Computed values

We ran RPBE//rev-vdW-DF2 on H2O* + Cl* -> HCl* + OH* on Al/Ru-terminated RuAl (110) (remark: not checked against measurements) and found that its reaction energy with each species adsorbed separately is 0.84 eV.
When the reactant complex of the gas-phase ligand exchange SiH(N(CH3)2)3 + BH3 → SiH2(N(CH3)2)2 + BH2N(CH3)2 (singlet) is calculated with r²SCAN-D4//ωB97X-D3(BJ) (remark: not checked against measurements), the enthalpy at 298 K with respect to the infinitely separated reactants is -127.9 kJ/mol.